Simulation summary

Crystal, Case, Functional, Highest Hirshfeld spin population among the CO ligands, Hirshfeld spin population on the dinitrogen ligand
gaseous Mo(CO)4(N2)⁻, "doublet, anion of: tetracarbonyl(dinitrogen)molybdenum", ωB97X-D3(BJ), 0.20, 0.17